We ran ωB97M-V//ωB97X-D3(BJ) on the gas-phase dissociative ionization e⁻ + Si(OH)2(OMe)2 → Si(OH)2(OMe) + OCH3⁺ (rearranged) + 2 e⁻ (remark: not checked against measurements) and found that its thermochemical reaction threshold ΔE(0 K) is 12.51 eV.

We ran optB88-vdW on rev-vdW-DF2 geometries on an ordered monolayer of the alcohol C18H38O (R-OH → RO* + H*, R = octadecyl, H* on a surface anion) on bare monoclinic HfO2(001) (2.53 molecules per nm², 2 per cell) (remark: not checked against measurements) and found that its energy change per molecule on reaction of the gas with the uncoated surface (negative if energy is released) is -4.24 eV.

We ran a collision-limit estimate on ωB97M-V//PBE0-D3(BJ) on the gas-phase reaction SiCl(OH)3 → SiCl(OH)2 + OH (remark: not checked against measurements) and found that its maximum possible log10 k∞ at 200 °C, k∞ in s⁻¹ is -43.8, its maximum possible log10 k∞ at 300 °C, k∞ in s⁻¹ is -33.0 and its maximum possible log10 k∞ at 400 °C, k∞ in s⁻¹ is -25.4.

When the reaction O-H* + Hf(NMe2)4 → O-Hf(NMe2)3* + HNMe2 (Hf(NMe2)4 = tetrakis(dimethylamido)hafnium) at a full inhibitor layer of acetic acid (bound by AcOH + OH* → C2H3O2* + H2O; 3.4 per nm²) on amorphous SiO2 with 4.1 OH per nm² (1.45 nm² cell, gas at 10 Pa) is calculated with transition-state theory on r²SCAN+rVV10 (remark: not checked against measurements; from a constrained structure, not a true saddle; one patch of a glass that a learned potential made; the slab has a lower form; with estimated vibrations), the log10 of the pre-exponential factor for the reaction from the adsorbed state in s⁻¹ at 250 °C is 13.1 and the log10 of the surface reaction rate constant relative to the adsorbed state, k in s⁻¹, T = 250 °C is 2.4.

When oxygen substituting for nitrogen (O$_\text{N}$) in beta-Si$_{3}$N$_{4}$ [P6$_{3}$/m] (N site at Wyckoff 2c (3-fold axis), q = -1, without phonon–carrier scattering, defect density 1e20 cm⁻³, orientational average) is calculated with r²SCAN + T-matrix and Boltzmann transport (remark: this method missed its lab check on dopants that give free carriers; the defect's scattering is probably a little low; this method makes the pure crystal's conductivity far too high; a defect's relative effect may be much too large), the lattice thermal conductivity reduction at 300 K is 45 %.

We ran rev-vdW-DF2 on MoCl$_{2}$ on Mo(111) (remark: this method missed its lab check; some starts fell apart, so it may be short-lived) and found that its formation energy, ΔE$_{form}$, using solid Mo, HCl gas and H$_{2}$ gas as references is -4.17 eV.

We ran HSE06 on r²SCAN geometries on a Zn atom (bonded to 5 O at 1.92 to 2.33 Å) in In-Ga-Zn oxide (amorphous, 1:1:2 metal atomic ratio) (quenched structure 3, no defects) (remark: such values missed their lab check; a learned potential made the glass) and found that its zinc-67 quadrupolar coupling C_Q is -38.1 MHz.

When the reaction Mo(CO)6 → Mo(CO)5* + CO* at a full inhibitor layer of bis(dimethylamino)dimethylsilane (bound by SiMe2(NMe2)2 → SiC4H12N* + C2H6N*; 1.3 per nm²) on clean W(110) surface (lateral cell area: 1.48 nm²) is calculated with r²SCAN+rVV10 (remark: not checked against measurements; other bonds change too; the inhibitors move aside, over an unknown barrier; the top may be a constrained point on the way into the layer), the energy of the transition state with respect to the separated reactants is -0.27 eV and the ΔE$_{TS}$, inhibited minus uninhibited surface, each at its best site is 5.33 eV.

When the gas-phase dissociative ionization e⁻ + AsH2(OSiMe3) → AsH2 + OSiMe3⁺ (rearranged) + 2 e⁻ is calculated with r²SCAN-D4//ωB97X-D3(BJ) (remark: not checked against measurements), the thermochemical reaction threshold ΔE(0 K) is 9.35 eV.

We ran r²SCAN+rVV10 on single Pd atom on freestanding 1T-TiS$_{2}$ monolayer with one S vacancy in the top S layer (remark: not checked against measurements; assumes that the spin changes freely) and found that its through-layer migration barrier for an atom landing on the upper face, relative to its landing site is 1.10 eV and its penetration barrier from below, relative to the landing site is 1.05 eV.

When an In atom (bonded to 6 O; 3.29 Å from the defect) at interstitial H (charge -1; as H on metal; nearest metals Ga at 1.7 Å, Zn at 1.7 Å, Ga at 3.0 Å, In at 3.3 Å and Ga at 3.4 Å) in amorphous InGaZnO4 is calculated with r2SCAN meta-GGA (remark: not checked against measurements; a learned potential made the glass; the structure isn't a minimum in HSE06; usually not the lowest form at this charge; without the cell's charged background, about 0.2 eV higher per unit of positive charge; with the core hole its sign may differ), the initial-state contribution to the In 1s binding energy shift from the average over In atoms in the defect-free film is -0.27 eV and the initial-state indium 1s core-electron binding energy minus that of the same atom without the defect is -0.16 eV.

We ran r²SCAN-D4//ωB97X-D3(BJ) on gaseous Si(GeH3)F3 (name: trifluoro(germyl)silane) (remark: not checked against measurements) and found that its AIE is 10.18 eV, its electron affinity (adiabatic) is 0.24 eV and its vertical detachment energy (VDE) of the anion is 1.79 eV.

When a near-interface Si dangling-bond defect backed by one N and two C at nitrided SiO2 on 4H-SiC(11-20) (0.6 Å into the 4H-SiC from interface 2, total charge 0, reaction: Si• + H2O → Si-OH + H) is calculated with HSE06 hybrid DFT (remark: one path at one site in one model; the bonds that change differ from those named; an end point may not be fully relaxed; the path dips below its start; the reactants have a lower arrangement; not checked against measurements), the E$_{TS}$ − E$_{IS}$ is 0.92 eV and the reaction energy, ΔE is 0.21 eV.

When HfO$_{2}$:Al (Pca2₁, 6.25% cation-site substitution, 1.56% of O sites vacant for charge balance) ((001) thin film, in-plane biaxial strain +1%, one Hf$_{30}$Al$_{2}$O$_{63}$ quasirandom supercell, homogeneous ferroelectric switching along the Pbcm path in which O²⁻ penetrates the cation planes) is calculated with r²SCAN+rVV10, the mean displacement of the anion sublattice relative to the cation sublattice is 0.762 Å and the path-averaged dynamical charge of the anion is -2.05 e.

When the aqueous reaction H2O + H10O7Si5 (SMILES O[Si]1(O)O[SiH2]O[SiH2]O[SiH2]O[SiH2]O1) → Si(OH)3(OSiH2OSiH2OSiH2OSiH2OH) (1 M undissociated species in pure water, implicit solvent only) is calculated with PBE0-D3(BJ)/SMD//B3LYP-D4 (remark: checked against only a few measurements), the reaction free energy at 25 °C is 22.2 kJ/mol.

We ran LAK on r²SCAN geometries on an In atom (neighbours O at 2.01, 2.11, 2.22, 2.34 and 2.37 Å; nearest metal Ga at 2.94 Å; 2.32 Å from the defect) at an O vacancy (charge +1; the missing O was bonded to 3 In and 1 Ga; nearest metals Ga at 1.9 Å, In at 2.3 Å, In at 2.6 Å, In at 2.6 Å and Ga at 3.2 Å) in In-Ga-Zn oxide (amorphous, 1:4:1 metal atomic ratio) (remark: a learned potential made the glass; this form is never the stable one in HSE06) and found that its local s spin magnetization inside the PAW sphere is 0.022 electrons, its p-electron spin moment of the atom within its PAW sphere is 0.012 electrons and its n$_{d}$↑ − n$_{d}$↓ in the atom's PAW sphere is 0.005 electrons.